Crystal & Symmetry & Case & Functional & Remark & Result \\
\hline
IrPt$_3$ & I4/mmm & - & HSE06 & doubtful: it includes the strain energy of another functional's geometry & energy of formation 0.1 eV/atom \\
trigonal silver fulminate (AgNCO) & R-3 & at 8 GPa & HSE06 & - & computed band gap 4.3 eV \\